We ran ωB97M-V//ωB97X-D3(BJ) on gaseous ZrH2 (name: zirconium dihydride) and found that its weight of Zr-centered 5s orbitals in the relaxed anion's excess-electron orbital is 51 %, its weight of Zr-centered 4d orbitals in the relaxed anion's excess-electron orbital is 36 %, its fraction of the relaxed anion's excess-electron orbital outside the occupied free-atom shells is 12 % and its rms radius of the added electron's orbital at the anion equilibrium geometry is 2.5 Å.

We ran ωB97M-V//ωB97X-D3(BJ) on gaseous Zr(SH)2 (name: bis(sulfanyl)zirconium) and found that its weight of Zr-centered 5s orbitals in the relaxed anion's excess-electron orbital is 52 %, its weight of Zr-centered 4d orbitals in the relaxed anion's excess-electron orbital is 38 %, its weight of H-centered 1s orbitals in the relaxed anion's excess-electron orbital is 4 % and its rms radius of the added electron's orbital at the anion equilibrium geometry is 2.3 Å.

When gaseous ZrF(NH2) (name: amidofluorozirconium) is calculated with ωB97M-V//ωB97X-D3(BJ), the weight of Zr-centered 5s orbitals in the relaxed anion's excess-electron orbital is 69 %, the weight of Zr-centered 4d orbitals in the relaxed anion's excess-electron orbital is 18 %, the fraction of the relaxed anion's excess-electron orbital outside the occupied free-atom shells is 10 % and the rms radius of the added electron's orbital at the anion equilibrium geometry is 2.6 Å.

When gaseous ZrBr2 (name: zirconium dibromide) is calculated with ωB97M-V//ωB97X-D3(BJ) (remark: a ground state's spin is unsure), the weight of Zr-centered 5s orbitals in the relaxed anion's excess-electron orbital is 60 %, the weight of Zr-centered 4d orbitals in the relaxed anion's excess-electron orbital is 38 % and the rms radius of the added electron's orbital at the anion equilibrium geometry is 2.2 Å.